Cl6Cs2InLi in Fm-3m was studied in evGW@r²SCAN, where its calculated smallest direct gap equals 6.308 eV.

Within HSE06, RbICl2 in P63/mmc is found to have a calculated smallest direct gap of 3.500 eV and a hole eff. mass (directional harmonic avg.) of 2.319 m₀.

In experiments on SeO2 (P42/mbc), the formation enthalpy is -0.77964 eV/atom (298 K). Within MACE-MPA-0+D3(BJ) (machine-learned potential), SeO2 in P1 is found to have a formation energy from the elements of -0.89 eV atom⁻¹.

Cu4EuP3 in P4/mmm was studied in r²SCAN, where its density of electronic states g(E) within roughly 0.2 eV on either side of the Fermi level equals 0.328 states/eV per atom, its spin polarization near EF equals 24.19 %, its modulus of rigidity (Hill average) equals 57.49 GPa, its E_Hill equals 147.1 GPa, its elastic stiffness coefficient c11 equals 200.2 GPa and its elastic stiffness coefficient c12 equals 49.13 GPa.